Computed values

We ran r2SCAN meta-GGA on orthorhombic Ca6 Cu1 Ga5 [Cmmm] and found that its free-carrier plasma frequency is 5.11 eV, its square root of the mean-square Fermi velocity is 6.83 ×10⁵ m/s, its resistivity–mean free path product (ρλ) is 14.0 ×10⁻¹⁶ Ω m², its lowest free-carrier plasma energy is 4.66 eV, its ħω_p (max) is 5.33 eV and its ρλ product along the best axis is 12.8 ×10⁻¹⁶ Ω m².
We ran r²SCAN+rVV10 on rhombohedral Ag1 Bi1 In4 Se8 [R3m] and found that its L* is 64, its CIELAB red-green coordinate a* is 0.00, its CIELAB b* (+ yellow, − blue) is -2 and its C* (CIELAB color) is 2.